First-principles data

Compound, Space group, System, Method, Remark, Result, lab value
Zn2GeSiSb4, "I-4, #82", -, HSE06, -, calculated band gap 0.73 eV, -
strontium metaborate, "Pbca, #61", -, HSE06, -, calculated band gap 6.86 eV, -
FeNi2, "Immm, #71", -, r2SCAN, -, bulk modulus 203 GPa, -
PtSnS4, "P2/m, #10", -, r2SCAN+rVV10, -, bulk modulus 43 GPa, -
TlTaO3F2, Cc, -, HSE06, -, volume 13.7 Å³/atom, -
La4PtGa12, "Im-3m, #229", -, isotropic Eliashberg theory in r2SCAN, -, superconducting temperature by isotropic Eliashberg theory 0.2 K, -
pyrite-type zinc disulfide, -, -, r2SCAN, -, density 4.09 g/cm³; energy above competing phases 145 meV/atom; cohesive energy 2.97 eV/atom, -
Cu6Al6Si11P20Se4, "P1, #1", -, HSE06, -, formation energy -0.43 eV/atom, -
PbBiTe2, "R-3m, #166", -, G0W0@r2SCAN, -, lifetime of electrons at 2 eV by G0W0 4.6 fs; inelastic mean free path of electrons at 2 eV by G0W0 5.4 nm; inelastic mean free path of electrons at 5 eV by G0W0 2.2 nm; lifetime of holes at 2 eV by G0W0 14.8 fs; inelastic mean free path of holes at 2 eV by G0W0 11.3 nm, -
SbAsTe2S, "P3m1, #156", -, HSE06 with spin-orbit coupling, -, excess of the least direct gap over the band gap by HSE06 with spin-orbit coupling 0.00 eV; narrowing of HSE06's band gap by spin-orbit coupling 0.29 eV, -
zinc tin nitride, "Pmc2_1, #26", temperature: 300, r2SCAN+rVV10, -, lattice thermal conductivity along c at 300 K by the Boltzmann equation in r2SCAN 54.69 W/(m K), -
YTiSbO6, "P312, #149", -, r2SCAN, without LO-TO splitting, highest zone-center phonon 690 cm-1, -
Ta2PbC, P63/mmc, (0001) surface, r2SCAN, -, surface energy 1.09 J/m2, -
Cs3Ga2(AsO4)3, Cm, -, r2SCAN, -, formation energy -1.80 eV/atom, -
Ir3B, "R-3c, #167", -, r2SCAN, -, formation energy 0.12 eV/atom, -
Fe3Ni2Pd6Si2, "I-43m, #217", -, r2SCAN, -, volume 13.2 Å³/atom, -
Li2MgSe2, "R3m, #160", -, a fit to the RPA's screening (on r2SCAN's bands), -, inverse range of the screening 1.13 Å⁻¹, -
Y5Mg4In17Sn4N30, "P3, #143", -, r2SCAN, -, shear modulus 57 GPa; Young's modulus 149 GPa, -
BaLaMgTaO6, "P2_1, #4", -, r2SCAN, -, formation energy -3.39 eV/atom, -
InAsS, Pnma, -, r2SCAN+rVV10, -, density 5.04 g/cm³; energy above competing phases 19 meV/atom; cohesive energy 3.42 eV/atom, -
Ga2S, P63/mmc, (10-12) surface, r2SCAN+rVV10, -, surface energy 0.30 J/m2, -
epsilon-bismuth(III) oxide, -, -, r2SCAN+rVV10, -, density 8.94 g/cm³; energy above competing phases 14 meV/atom; cohesive energy 4.06 eV/atom, "Bi2O3 (P21/c): cohesive energy 3.61 eV per atom (heats of formation); Bi2O3 (α (bismite), P21/c): density 9.371 g/cm³ (298 K, X-ray density)"
B4CN2, "Imma, #74", -, anisotropic Eliashberg theory in PBEsol, -, superconducting temperature by anisotropic Eliashberg theory 0.8 K, -
Ga8As7P, "F-43m, #216", -, G0W0@r2SCAN, -, "electrons' onset of fast impact ionisation by G0W0 5.7 eV; calculated band gap by G0W0, as the ionisation rates use it 1.61 eV; holes' onset of fast impact ionisation by G0W0 5.5 eV; lifetime of electrons 15 eV above the conduction bottom by G0W0 0.55 fs", -